Calculated properties

Cu1 Sr2 [No. 12], (010) facet, film thickness 6.4 Å by DFT (PBEsol) -> work function 2.81 eV